{"compound": "Y2CN2O2", "space_group": "P63/mmc", "system": "+2.25% uniaxial strain along [0001]", "method": "DFT-PBEsol", "remark": "without LO-TO splitting", "ω_max(Γ) [1/cm]": 2187}
{"compound": "K2NaAsBr2Cl4", "space_group": "I4/mmm", "method": "r2SCAN+rVV10", "conduction-band effective mass [m₀]": 0.52}
{"compound": "KLiO", "space_group": "F-43m", "system": "on the lattice of LiAgO", "method": "HSE06+BSE", "E_B of the lowest-lying direct exciton [eV]": 0.998, "energy of the lowest optically active exciton [eV]": 4.619, "n at 589 nm including e–h interaction": 1.908}
{"compound": "antiperovskite Li₃SH", "method": "DFT-PBEsol", "ΔE_f [eV per atom]": -0.96}
{"compound": "Ge1 Hf1 Ir1", "space_group": "P6̄m2", "method": "DFT-PBEsol", "density of states within about 0.2 eV of the Fermi energy [states/eV per atom]": 0.647, "mean Fermi velocity ⟨v_F⟩ [10⁵ m/s]": 4.360, "shear modulus (VRH average) [GPa]": 91.15, "Hill-averaged Young's modulus [GPa]": 238.0, "elastic constant C11 [GPa]": 383.1, "elastic constant C12 [GPa]": 203.3}
{"compound": "yttrium hypocarbide electride", "system": "biaxial ε_∥ = -0.8%, (0001) plane", "method": "DFT (r2SCAN)", "out-of-plane strain normal to (0001) [%]": 0.303}
{"compound": "Sn1 Y2 Zn6", "space_group": "P3̄m1", "method": "HISS", "calculated energy band gap [eV]": 0.00}
{"compound": "BaSrCl4", "space_group": "P4/mmm", "method": "MS0", "mean atomic volume [Å^3/atom]": 31.0}
{"compound": "L1₁-ordered PtCu", "system": "biaxial ε_∥ = +1.5%, (112̄0) plane", "method": "HSE03", "mean atomic volume [Å^3/atom]": 14.0}
{"compound": "N3 Ti2 Y1", "space_group": "I4/mmm", "system": "at 4.5 GPa", "method": "DFT (LDA)", "density of states within about 0.2 eV of the Fermi energy [states/eV per atom]": 0.383}
{"compound": "Mo1 Nb3 Ru2", "space_group": "P4/mmm", "method": "hybrid DFT (HSE06)", "mean atomic volume [Å^3/atom]": 15.9}
{"compound": "Cd1 Hg4 S8 Zn3", "space_group": "P3m1", "method": "r2SCAN+D4", "ΔE_f [eV per atom]": -0.59}